## underdense amorphous InGaZnO<sub>4</sub> of density 4.75 g/cm³, O atom (bonded to 2 In and 2 Zn; 3.54 Å from the defect) at interstitial H (charge -1; as H on metal; nearest metals Ga at 1.6 Å, In at 2.9 Å, Zn at 2.9 Å, In at 3.1 Å and Zn at 3.1 Å)
HSE06 on r2SCAN geometries results
remark: such values missed their lab check; a learned potential made the glass; the structure isn't a minimum in HSE06; usually not the lowest form at this charge; includes a lasting rearrangement of the glass
¹⁷O NMR quadrupolar coupling parameter C_Q: 2.80 MHz

## Sn substituting for one Si atom at a depth of 3.8 Å in Co/Si-terminated CoSi<sub>2</sub>(110)
r2SCAN+rVV10 on rescaled rev-vdW-DF2 geometries results
remark: the same calculation in rev-vdW-DF2 missed its lab check on pure metals
Sn-for-Si substitution energy vs. α-Sn(s) and Si(s): 1.77 eV

## pristine Mo(110), reaction [C4H7O]* + MoOCl4 → Cl* + [C4H7O]MoOCl3* at a full inhibitor layer of butanal (bound by butanal → C4H7O* + ½ H2; 5.9 per nm²), 1.54 nm² surface unit cell, gas-phase pressure of 10 Pa
transition-state theory on rev-vdW-DF2//r2SCAN+rVV10 results
remark: not checked against measurements; each molecule is taken to wait as the bound ion; no saddle was found; the adsorbed precursor is ionized, so this holds only at about one per cell; the product can fall back, so it assumes a further step that takes 1 s; the products lie above the transition state; with estimated vibrations
base-10 logarithm of the per-site net rate in s⁻¹ at 250 °C, assuming no competing reactions: -21.6
base-10 logarithm of the per-site net rate in s⁻¹ at 400 °C, assuming no competing reactions: -18.1
base-10 logarithm of the per-site net rate in s⁻¹ at 550 °C, assuming no competing reactions: -17.3

## electron-induced heterolysis Pd(PF<sub>3</sub>)<sub>2</sub> → Pd(PF<sub>3</sub>)⁺ + PF<sub>3</sub>⁻ in the gas phase
B2GP-PLYP-D3(BJ)//ωB97X-D3(BJ) results
remark: not checked against measurements
thermodynamic threshold (T = 0 K): 10.39 eV

## bond-breaking step that turns adsorbed CH<sub>3</sub>CHCH into adsorbed CH<sub>2</sub>CHCH plus hydrogen adatom on Hf/N-terminated HfN(100)
harmonic transition-state theory on r2SCAN+rVV10//rev-vdW-DF2 results
remark: the same calculation in rev-vdW-DF2 missed its lab check on barriers; the program warned about an electronic state
log10(k<sub>f</sub>/s⁻¹) at 200 °C: 1.8
log10(k<sub>f</sub>/s⁻¹) at 300 °C: 3.5
log10(k<sub>f</sub>/s⁻¹) at 400 °C: 4.7
log10 of the reverse reaction rate per site in s⁻¹ at unit coverages and 300 °C: -0.9

## α-quartz O<sub>2</sub>Si, C-for-O substitution complexed with a C-for-Si substitution, charge +1, spin 1/2, about C1 symmetry, nucleus: C with 1 O at 1.33 Å, 1 C at 1.45 Å and 1 Si at 1.93 Å, part of the defect and with the most spin
HSE06 hybrid DFT results
isotropic ¹³C hyperfine coupling constant: 82.4 MHz
anisotropic ¹³C HFC A<sub>aniso</sub> (A∥ = A<sub>iso</sub> + 2A_aniso): 59.1 MHz
Voronoi atomic spin population ρ: 0.583 electrons
PAW-sphere s spin population of the atom: 0.022 electrons
l = 1 component of the spin population in the atom's PAW sphere: 0.307 electrons

## gas-phase reaction Ir(acac)(cod) → Ir(cod) + acac, acac: acetylacetonato, cod: 1,5-cyclooctadiene
a collision-limit estimate on CCSD(T)//PBE0-D3(BJ) results
remark: not checked against measurements
log10(k∞,max/s⁻¹) at 200 °C: -32.9
log10(k∞,max/s⁻¹) at 300 °C: -23.4
log10(k∞,max/s⁻¹) at 400 °C: -16.6

## H segregant at the N-terminated Mo(110)/WC-type TaN(0001) coincidence interface, 1 solute per 1.05 nm², 15:14 surface unit cell match, twist angle 0.4°, TaN strain 1.4% and -0.7%
DFT (PBEsol) results
remark: not checked against measurements; an idealized interface, with no sites tried inside the TaN
E<sub>seg</sub>,min (from a bulk Mo interstitial site, negative if bound): -0.87 eV

## reaction CrO<sub>2</sub>(OH)<sub>2</sub>⁺(g) → CrO<sub>2</sub>(OH)⁺(g) + OH(g)
ωB97M-V//ωB97X-D3(BJ) results
remark: not checked against measurements; the double hybrid and the other functionals disagree
0 K dissociation energy: 2.52 eV

## amorphous In-Ga-Zn oxide (In:Ga:Zn = 3:1:2), In atom (neighbours O at 2.11, 2.12, 2.16, 2.19, 2.21 and 2.24 Å; nearest metal In at 3.13 Å; 4.6 Å from the defect) at an O vacancy (charge +1; the missing O was bonded to 2 In and 1 Ga; nearest metals Ga at 1.7 Å, In at 2.2 Å, In at 2.4 Å, Ga at 3.2 Å and Zn at 3.4 Å)
r2SCAN meta-GGA results
remark: a learned potential made the glass; it may ionize in a larger cell; this form is never the stable one in HSE06
integrated s spin density within the atom's PAW sphere: 0.002 electrons
p contribution to the atom's net spin in its projector augmented-wave (PAW) sphere: 0.002 electrons
atomic d spin population ρ<sub>d</sub> within the PAW radius: 0.002 electrons

## gas-phase ion-pair formation e⁻ + Si(SiMe3)Cl3 → Si(SiMe3)Cl2⁺ + Cl⁻ + e⁻
ωB97M-V//ωB97X-D3(BJ) results
remark: not checked against measurements
thermodynamic threshold (T = 0 K): 7.71 eV

## hydrogen-covered silicon (001)-2×1 surface with its in-plane lattice parameter changed by +3.0%, reaction PH3(g) + H* → PH2* + H2(g) (exchange with a surface group; the two bonds swap partners) at a surface Si atom, surface supercell of 2.51 nm²
transition-state theory on ωB97M-V//r2SCAN+rVV10 results
remark: not checked against measurements
lg(k/s⁻¹), adsorbed state → TS, at 800 °C: 0.1

## isolated neutral Fe–Pb atom pair, lowest-energy state found, zero impact parameter, as a function of c.m. collision energy
scalar-relativistic r2SCAN results
remark: not checked against measurements
classical turning point at 300 eV: 0.896 Å
classical turning point at 1000 eV: 0.661 Å
classical turning point at 3000 eV: 0.4819 Å

## adsorbed Ni cluster of size n = 5 on an isolated MoS<sub>2</sub> monolayer with a 1/16 fraction of S vacancies in its top S plane, unreacted with the surface
rev-vdW-DF2 results
remark: the same calculation in r2SCAN+rVV10 missed its lab check; rests on an intact structure that is metastable against reacting with the surface
energy of the heaped or upright form less the flat-lying form: 0.18 eV

## hexagonal La2O3 in P-3m1, vacancy of O, charge -1, spin 1/2, on the O site with 6 La at a mean 2.73 Å, about C3v symmetry, nucleus: O with 4 La at 2.31 to 2.42 Å, 2.42 Å from the atom with the most spin, mean of 3 alike
PBEsol on HSE06 geometries results
remark: this charge is never the stable one; the defect's images may have set the spin's place
a<sub>iso</sub>(¹⁷O): -0.23 MHz
axial component of the ¹⁷O hyperfine tensor, (A∥ − A<sub>iso</sub>)/2: -2.58 MHz
¹⁷O nuclear quadrupole coupling e²Qq/h: 0.91 MHz
Voronoi atomic spin population ρ: 0.058 electrons

## amorphous Al<sub>2</sub>O<sub>3</sub> slab with a coverage of 7.2 OH nm⁻², holding the O-Ru(PhEt)(Et-chd·H)* complex from addition of Ru(PhEt)(Et-chd) to O-H*, reaction Ru(PhEt)(Et-chd·H)* + H2 → RuH(PhEt)* + Et-chd·H2, supercell area of 1.11 nm²
rev-vdW-DF2//r2SCAN+rVV10 results
remark: not checked against measurements; a higher saddle may lie on the way; a lower path may exist; its electronic state is in doubt; one patch of a glass that a learned potential made; the slab has a lower form
activation energy E<sub>a</sub> referenced to the adsorbed state: 1.47 eV
TS energy relative to separated reactants: 1.36 eV